Within r²SCAN+rVV10 with HSE06 band edges, a film of iron(111) on beryllium sulfide (111)A, lattice match 3 (remark: this method failed a lab check: a barrier's change between two metals on one substrate) is found to have an electron injection barrier of 1.42 eV and a hole injection barrier of 2.65 eV. trigonal Ta<sub>7</sub>C<sub>6</sub>Bi<sub>2</sub> in P-3m1, No. 164 was studied in DFT-r2SCAN, where its weight gain in the first step of copper uptake equals 21.7 %. Within DFT-r2SCAN, tetragonal tantalum nickel phosphide (Ta<sub>4</sub>NiP) in P4/mcc, No. 124 is found to have a mass density of 14.60 g cm⁻³, a signed distance to the hull of all other phases (positive above) of 129 meV per atom, an atomization energy per atom of 7.15 eV/atom and a total density of states (TDOS) at E<sub>F</sub> of 0.65 per eV per atom. the magnesium oxide (100)/6H silicon carbide (10-10) interface was studied in r²SCAN+rVV10, where its closest atomic contact across the interface equals 1.67 angstrom and its interfacial dipole energy equals -1.33 eV. Within r²SCAN+rVV10 with HSE06 band edges, a RbSmO<sub>2</sub>(10-14)/orthorhombic cesium lead bromide (010) junction (remark: 4f levels left out) is found to have a VBM of RbSmO<sub>2</sub> relative to CsPbBr<sub>3</sub> of -0.434 eV and a CBM of RbSmO<sub>2</sub> relative to CsPbBr<sub>3</sub> of 2.78 eV. Within r²SCAN+rVV10, the hexagonal boron nitride (0001)/cadmium telluride (100) interface, lattice match 2 is found to have a work of interfacial separation of 0.271 J/m², a closest atomic contact across the interface of 3.42 angstrom and an interfacial dipole energy of -0.419 eV. a calcium fluoride (110)/RbAgO(110) junction was studied in r²SCAN+rVV10 with HSE06 band edges, where its VBM of CaF<sub>2</sub> relative to RbAgO equals -3.54 eV and its CBM of CaF<sub>2</sub> relative to RbAgO equals 3.07 eV. a lithium oxide (111)/lithium cobalt oxide (0001) junction was studied in r²SCAN+rVV10 with HSE06 band edges, where its VBM of Li<sub>2</sub>O relative to LiCoO<sub>2</sub> equals 0.232 eV and its CBM of Li<sub>2</sub>O relative to LiCoO<sub>2</sub> equals 2.65 eV. Measurements on the interface of Li2O with LiCoO2 find a valence band offset of 1.4 eV (in size, film, Li2O sputter-deposited on LiCoO2, XPS core levels).